compound  space group  theory  remark  mixing enthalpy with respect to P6/mmm BaGa2 and P6/mmm BaGe2 [meV per atom]
BaGaGe  P-6m2  HSE06  doubtful: the cell and its end members may not have kept one structure  -92.10
Ba2Ga3Ge  P6/mmm  OFR2  doubtful: it includes the strain energy of another functional's geometry  -61.69